Computed values

formula, space group, case, functional, remark, result
ScAl, Pm-3m, "Mg on Al's site, rich limits set by the pure elements or spontaneous vacancies, ignoring other compounds", PBEsol on r2SCAN geometries, not checked against measurements, "Mg impurity formation energy in the Sc-rich limit, referenced to bulk Mg -0.34 eV; Mg impurity formation energy in the Al-rich limit, referenced to bulk Mg 0.59 eV"
diamond cubic silicon, "Fd-3m, #227", "selenium–boron defect pair (Se_Si–B_Si), net spin moment: 0 μB for charge +1, 1 μB for charge 0", hybrid DFT (HSE06), -, (+1/0) level relative to the valence band maximum 0.87 eV; (+1/0) level's depth below the conduction band minimum 0.27 eV
In2O3 glass, -, "reaction In-O + NH3 → In-NH2 + H-O of one molecule with one In-O bond, one reaction site selected for a low transition state, bond length 2.1 Å, 5 O on the attacked In, 4 In on the leaving O, angles to that bond at O of 109°, 122° and 123°", PBE0-D3(BJ) on r2SCAN+rVV10 geometries, "barely checked against measurements; a learned potential made the glass; other bonds change too; probably about 0.2 eV too low, to judge by coupled cluster on molecules; the search is unsure in glasses with a metal; includes the molecule's move from another atom, where it may react more easily; leaves out any barrier to the bond's final parting", barrier height from the molecule's lowest-energy configuration adjacent to the bond 0.18 eV
a-InGaZnO4 (6.9 OH/nm²), -, "band of the torsion of OH bonded to Ga (mixed with the skeletal bend at Si bonded to four O; Ga-O stretch of O bonded to Ga and Si; 2 modes per cell) at the reacting site after the step O-H* + Si(OEt)4 → O-Si(OEt)3* + EtOH, slab model with a cell area of 1.2 nm²", DFT-PBEsol, "such values missed their lab check in r2SCAN+rVV10; one small patch, and a learned potential made the glass; the product may have lower forms", intensity-weighted harmonic frequency ΣI_iω_i/ΣI_i 602 cm⁻¹